First-principles data

PBEsol ΔSCF on r2SCAN+rVV10 geometries gives a surface O atom (bonded to Si, and to Si of the adsorbate; 0.3 Å below the adsorbate-free surface's top heavy atom) beside the adsorbed product of the step O-SiMe(OMe)2* + O3 → O-Si(OMe)2(OOOMe)* (earlier: SiMe(OMe)3 binds at O-H and loses OMe as MeOH) on α-cristobalite SiO2(101) with 4.9 Q³ silanols/nm² (surface coverage 0.61 nm⁻²) (remark: its lab check passed, but had no case like this; the product may have lower forms) a binding energy E_b of the oxygen 1s level with respect to the vacuum level of the surface without adsorbates (calibrated to one measured line) of 538.25 eV and a ΔBE(O 1s) vs. the substrate peak of 0.31 eV.
DD-PBE0 on r2SCAN geometries predicts that an extra Rh atom in amorphous Ge2As3Se5 (charge +3, Fermi level at mid-gap, mean over cells' lowest sites) (remark: not checked against measurements; a learned potential made the glass; the guest binds to a flaw of the glass in some cells; the glass settled further in some cells) has a dissolution energy with respect to a free Rh atom of -3.74 eV.
r2SCAN ΔSCF predicts that a Zr atom (bonded to 1 H at 2.05 Å and 6 O at 2.13 to 2.40 Å; bonded to the added H; 2.5 Å into the orthorhombic Hf0.5Zr0.5O2 from the electrode's outer plane that the polarization points towards) at interstitial H (1.8 Å into the orthorhombic Hf0.5Zr0.5O2 from the electrode's outer plane that the polarization points towards) in a stack of TiN(111)–Hf0.5Zr0.5O2–TiN(111) sandwich structure with Hf0.5Zr0.5O2 in the orthorhombic phase (remark: atoms' shifts narrowly missed their lab check; one small model of the interface; the stack's own moments are left out; without the defect, a final state screened by an electron from the metal, up to 1 eV under the poorly screened one; a final state screened by an electron from the metal, up to 1 eV under the poorly screened one) has a ΔBE (Zr 3d, same atom, with defect minus without) of 0.39 eV.
HSE06 gives the H-O pair (H_i–O_i) in monoclinic HfO2 (net spin moment: 1 μB for charge -2, 0 μB for charge -3, metastable defect configuration for charge -2) (remark: one charge is never the lowest (negative U); the pair isn't bound at some charges; such energies were too low in their lab check) a vertical emission energy for radiative electron capture at charge state -2 of 0.83 eV and a vertical defect-to-conduction-band transition energy, initial charge -3 of 4.43 eV.
HSE06 on r2SCAN geometries predicts that an In atom (bonded to 6 O; 3.26 Å from the defect) at interstitial H (charge -1; as H on metal; nearest metals Ga at 1.9 Å, Ga at 2.0 Å, In at 2.0 Å, Zn at 2.6 Å and In at 3.3 Å) in amorphous mixed oxide of indium, gallium and zinc in the atomic proportions 2:3:1 (remark: such values missed their lab check, which had only other elements; a learned potential made the glass; usually not the lowest form at this charge) has a quadrupole coupling constant C_Q of ¹¹⁵In of -297 MHz.
binary-encounter-Bethe (BEB) theory on G0W0 levels//ωB97X-D3(BJ) gives gaseous RuF5 (name: ruthenium pentafluoride) (remark: not checked against measurements) a total EI cross section (15 eV) of 0.0840 Å², a total EI cross section (20 eV) of 1.43 Å², a total EI cross section (30 eV) of 4.59 Å², a total EI cross section (50 eV) of 8.00 Å², a total EI cross section (70 eV) of 9.50 Å² and a total EI cross section (100 eV) of 10.3 Å².
r2SCAN+rVV10//rev-vdW-DF2 gives Al(CH3)2Cl adsorbed on Al-terminated θ-CuAl2(001) precovered with 1.1 iPr-amd per nm² (1.83 nm² cell, iPr-amd: N,N'-diisopropylacetamidinate) (remark: the same calculation in rev-vdW-DF2 missed its lab check on clean surfaces; the clean surface's cell may differ in width) a ΔΔE_ads vs. clean surface (positive = weaker binding) of -0.04 eV.
r2SCAN with semicore states predicts that an O atom (bonded to 3 Ga at 1.84 to 1.94 Å) in amorphous Ga-Zn-O with Ga:Zn = 5:1 (no defects, quench #5) (remark: such values missed their lab check; a learned potential made the glass) has a C_Q (e²qQ/h) of ¹⁷O of 5.44 MHz.
LDA gives a bilayer of MoSiGeN4 (N-Si-N-Mo-N-Ge-N from the bottom) on MoSiGeN4 (N-Ge-N-Mo-N-Si-N from the bottom) sliding from AbBcBbA BaAcAaB to AbBcBbA CbBaBbC stacking (stacking notation starts at the bottom, capitals mark anions) (remark: not checked against measurements; the LDA lacks long-range dispersion) an interlayer binding energy (in AbBcBbA BaAcAaB stacking) of 13.32 meV/Å².
r2SCAN ΔSCF predicts that a Ga atom (neighbours O at 1.87, 1.90, 2.00 and 2.12 Å; H at 1.57 Å; nearest metal Ga at 3.00 Å; 1.57 Å from the defect) at interstitial H (charge -1; as H on metal; nearest metals Ga at 1.6 Å, Ga at 2.3 Å, Ga at 2.4 Å, Ga at 2.8 Å and Ga at 3.0 Å) in amorphous In-Ga-O with In:Ga = 1:5 (remark: not checked against measurements; a learned potential made the glass; usually not the lowest form at this charge; without the cell's charged background, about 0.2 eV higher per unit of positive charge) has a Ga 2p core-level binding energy shift relative to the Ga average in the defect-free film of -0.46 eV.
r²SCAN predicts that a Ga atom (bonded to 4 O; 3.52 Å from the defect) at an O vacancy holding one H (charge -1; as H on metal; the missing O was bonded to 3 Ga; nearest metals Ga at 1.7 Å, Ga at 1.8 Å, Ga at 2.2 Å, Zn at 2.9 Å and Ga at 3.1 Å) in amorphous Ga-Zn-O with Ga:Zn = 2:1 (remark: not checked against measurements; a learned potential made the glass; metals trap two of the electrons; without the cell's charged background, about 0.2 eV higher per unit of positive charge; with the core hole its sign may differ) has a ΔE_B(Ga 1s, initial state) with respect to the pristine-film Ga average of 0.25 eV and an initial-state ΔBE(Ga 1s) vs. the same atom without the defect of -0.04 eV.
r2SCAN on r2SCAN+rVV10 geometries gives a C atom (bonded to 2 H, N and C; one of 4 alike) of intact adsorbed SiH2(NEt2)2 on p(2×2) asymmetric-dimer reconstruction of clean Si(100) (surface coverage 0.42 nm⁻²) (remark: partly dissociated, with a bond stretched by over 18%; at best metastable, as a reacted form is lower) a net Bader charge of the carbon atom in the ground state of 0.33 e, a Bader charge on C in the core-hole state, including the charge of the hole of -0.77 e, an increase in the adsorbate's Bader electron population with the core hole (an overestimate of the charge transfer) of 0.27 and a CLS_max − CLS_min for C 1s over like atoms (initial state) of 0.12 eV.
HSE06 gives N on O's site near the interface of amorphous Al2O3 on amorphous InGa3Zn2O8 (0.2 Å into the amorphous InGa3Zn2O8 from interface 1, at a site bonded to 1 Al + 1 Ga + 1 Zn) (remark: one site in one model; the glass itself may hold the carrier; a nearby site is lower; a lower state of another sort isn't counted; includes a wider rearrangement of the stack; not converged with the cell's size; an unsure charge correction; its depth differs with its charge; this method missed its lab check; includes rebonding) an ε_vert(+5→+4) − E_VBM(a-InGa3Zn2O8) of 2.26 eV, an E(q = +4, geometry of q = +5) − E(q = +4, relaxed geometry) of 1.70 eV and a ΔQ = (Σ m_i ΔR_i²)^½ between charge states +5 and +4 of 6.2 amu^½ Å.
HSE06 on r2SCAN geometries predicts that hexagonal SiC (4H, P6₃mc) with 1.3×10²¹ V atoms/cm³ occupying 2.78% of the C positions (ordered neutral dopants, h site next to 4 Si, undoped-host r2SCAN lattice, site symmetry Cs, no SOC) (remark: not checked against measurements; another form is close in energy, and other methods may prefer it) has a second-lowest minority-spin V d conduction-band level, mean energy above the VBM of 5.13 eV, a bottom of the second-lowest minority-channel V d state in the conduction band, referenced to the valence band top of 4.93 eV, an E_top − E_VBM of the second-lowest minority-spin V d-derived level in the conduction band of 5.47 eV, an occupation of the second-lowest V-d state within the conduction band (minority-spin channel) of 0.0 % and a V-projected weight of the second-lowest minority-spin V d level in the conduction band of 45 %.
r2SCAN+rVV10 gives the reaction NH3(g) → NH2* + H* (dissociative adsorption; NH2 goes to the Ge atom and H to the Sn atom) at the two atoms of one dimer (bare Ge and bare Sn) on H/Ge(001)-(2×1), H-covered everywhere but the reaction site (cell cross-section 2.56 nm² parallel to the surface) a ZPE contribution to the surface reaction barrier E_a, referenced to the adsorbed reactant of -0.22 eV, a ΔZPE of the transition state relative to the separated reactants of -0.10 eV, a zero-point energy correction to the adsorption energy before reaction of 0.12 eV and a change in zero-point energy from the separated reactants to the product of -0.07 eV.
r2SCAN+rVV10 predicts that La-doped monoclinic HfO2 (P21/c) with La on 6.25% of cation sites and charge-compensating vacancies on 1.56% of O sites (on a (001) polar-phase template at -1% epitaxial strain, in its own energetically favored orientation, one Hf30La2O63 quasirandom configuration) (remark: not checked against measurements) has an energy referenced to the polar Pca21 film of -9.7 meV per formula unit.
r²SCAN gives a periodically ordered alloy containing 1 Sn_In per 8 In lattice sites in indium phosphide (InP) (F-43m, cubic) (In7SnP8 (F-43m), uncharged cell, pure shear stress on (111) along [11-2], other stresses zero) an energy increase ΔE relative to the unsheared crystal at 1.4% shear strain of 0.3 meV atom⁻¹, an energy increase ΔE relative to the unsheared crystal at 3.5% shear strain of 1.8 meV atom⁻¹, an energy increase ΔE relative to the unsheared crystal at 7% shear strain of 6.4 meV atom⁻¹, an energy increase ΔE relative to the unsheared crystal at 10.5% shear strain of 13.3 meV atom⁻¹, an energy increase ΔE relative to the unsheared crystal at 14% shear strain of 22.3 meV atom⁻¹ and an energy increase ΔE relative to the unsheared crystal at 17.5% shear strain of 33.7 meV atom⁻¹.
HISS gives substitutional Cl at the O site in amorphous InGaZnO4 quenched at 3 K/ps (O site, d(Ga–O) = 1.89, 1.89, 1.92 Å in the defect-free cell) (remark: a learned potential made the glass; not checked against measurements; one site in one model; includes a lasting rearrangement of the glass) a Fermi level, counted upwards from the conduction band minimum, at which the ion takes two electrons and parts into a neutral O vacancy and a distant ion (charge +1) of 0.49 eV.
TASK on r2SCAN+rVV10 geometries predicts that a shorted capacitor of tetragonal (P42/nmc) Hf0.5Zr0.5O2 (100) between O-ended RuO2(100) electrodes (8 cation planes thick, ordered alloy, clamped to the polar phase's lattice, pseudocubic indices, fourfold axis in the plane along the polar phase's long axis, rutile RuO2 strained to fit the film, abrupt single-domain model) (remark: not checked against measurements; an electrode reconstructed) has a magnitude of the out-of-plane electric field in the film of 0.2 MV/cm.
HSE06 gives W at an interstitial site (W_i) in B-Nb2O5 (remark: a lower state may be missing; an unsure finite-size correction; a charge may not be stable; the guest may have taken a host atom's site; this method missed its lab check on levels) a ZPL for capture of a valence-band hole (initial charge state +5) of 2.71 eV, a relaxation energy for hole capture in charge state +5 of 1.30 eV, a mean phonon energy ħω for hole capture at q = +5 of 80 meV, a HR factor S, lower limit (h⁺ capture, charge state +5) of 16.3, a classical hole capture barrier (q = +5) of 0.39 eV and a PL peak position for radiative hole capture by the +5 charge state of 1.41 eV.
LAK on r2SCAN geometries gives an In atom (bonded to 6 O at 2.12 to 2.35 Å) in amorphous In-Zn-O with In:Zn = 2:1 (no defects, quench #5) (remark: such values missed their lab check, which had only other elements; a learned potential made the glass) a quadrupole coupling constant C_Q of ¹¹⁵In of 131 MHz.
optB86b-vdW on r2SCAN geometries gives Li substituting for Mo (Li_Mo) in molybdenum phosphide (MoP) (P-6m2, hexagonal) (remark: not checked against measurements) a dissolution energy of Li with elemental bulk Li and Mo as reference states of 1.06 eV.
RPBE gives Ag on Ni's site next to a vacancy of Ni in Ni (Fm-3m) (in the lowest form on its migration path) (remark: this method missed its lab check) a minimum principal component of the elastic dipole tensor (positive = expansive) of 1.2 eV, a median of the three elastic dipole tensor eigenvalues (positive when the crystal tends to expand) of 4.4 eV and a P_1 (elastic dipole principal values ordered P_1 ≥ P_2 ≥ P_3, positive for dilatation of the crystal) of 5.0 eV.
r2SCAN+rVV10 gives the ligand transfer F* + TiCl4 → Cl* + TiFCl3, which hands Cl to a top Zr atom (originally bonded to 5 F and 3 O; already with 2 Cl in place of as many F) on F-terminated m-ZrO2(-111) (18.0 F nm⁻²) (simulation cell with a 1.33 nm² cross-section parallel to the surface) (remark: this method missed its lab check on barriers; a ligand has nearly transferred in the adsorbed state; a lower path may exist; other bonds change too; the products lie above the transition state; the saddle covers only part of the step; the starting surface has a lower form; the surface is metastable, as it has a lower form) an energy barrier from the adsorbed state of 0.18 eV.
RPBE//rev-vdW-DF2 gives the bond-breaking step that turns adsorbed CH3CH(CH2)CH3 into adsorbed CH3C(CH2)CH3 plus hydrogen adatom on Al/Ru-terminated RuAl(110) a barrier height from the adsorbed reactant to the transition state of 0.13 eV.
PBEsol predicts that the band of the rock of CH3 bonded to N (mixed with the antisymmetric N-C stretch of CH3 bonded to N; the 3rd highest in wavenumber of 3 such; one mode per cell) at the reacting site after the step Hf(NMe2)4 → Hf(NMe2)3* + NMe2* on (2×2)-O/Ru(0001), 0.25 ML in hcp hollow sites (cell covering 1.0 square nanometres) (remark: not checked against measurements; the product may have lower forms) has an IR intensity per cell with the field normal to the surface of 0.1 km/mol.
transition-state theory with Eckart tunneling on PBE0-D3(BJ)//ωB97X-D3(BJ) predicts that the gas-phase ligand exchange Si(OCH3)4 + GeH4 → SiH(OCH3)3 + GeH3OCH3 (remark: not checked against measurements) has a log10 rate constant (cm3 molecule-1 s-1, 100 °C, high-P limit) of -35.6, a log10 rate constant (cm3 molecule-1 s-1, 200 °C, high-P limit) of -31.1, a log10 rate constant (cm3 molecule-1 s-1, 300 °C, high-P limit) of -28.1 and a log10 rate constant (cm3 molecule-1 s-1, 400 °C, high-P limit) of -26.0.
r²SCAN gives the F-Mn pair (F_N–Mn_Ga) in wurtzite GaN (total magnetic moment 4 μB for q = 0 and 5 μB for q = -1) (remark: one charge is never the lowest (negative U); may be a broken-symmetry spin state; it has rearranged away from the named sites; such values missed their lab check) an E(q = 0, R_eq of q = -1) − E(q = 0, R_eq of q = 0) of 1.08 eV, a Huang-Rhys parameter for charge state 0, from the relaxed geometry of charge state -1 of 53, a ħΩ (charge 0, 0/-1 configuration coordinate) of 18 meV, a ħΩ (charge -1, 0/-1 configuration coordinate) of 20 meV and a free-to-bound emission linewidth at 0 K (hole capture in charge state -1) of 0.36 eV.
rev-vdW-DF2 predicts that the reaction Ir(EtCp)(cod)* → Ir(cyclo[C(CH2CH2)CHCHCHCH])(cod)* + H* on Ir(100) (cod: 1,5-cyclooctadiene) has a length of the breaking C-H bond in the transition state of 1.44 angstrom, an imaginary frequency of the transition state (magnitude, rigid slab) of 869 cm^-1, a q_ads(TS), net Bader charge of 0.12 e and a ZPVE correction to the forward barrier height of -0.17 eV.
HSE06 gives Ag at an interstitial site (Ag_i) in diamond (C) (remark: a lower state may be missing; not converged with the cell's size; this method missed its lab check on levels) a free-to-bound emission linewidth at 300 K (hole capture in charge state -1) of 0.30 eV.
r2SCAN+rVV10 predicts that strontium and silicon co-doped AlN, rocksalt phase, at 4.17% and 4.17% of the cation sites, respectively (fully relaxed, single Al44Sr2Si2N48 SQS) has an ECN(N) of 5.7 and a d_mean(N), bond length of 2.026 angstrom.
HSE06 gives substitutional F on the O site in amorphous In-Zn-O (In:Zn = 1:5) (replacing O that was bonded to Zn at 1.96, 1.99, 2.01 and 2.09 Å, Fermi energy at the conduction band edge, with respect to ½F2 and ½O2) (remark: a learned potential made the glass; not checked against measurements; one site in one model; includes a lasting rearrangement of the glass) a formation energy in charge state +1 of -1.79 eV.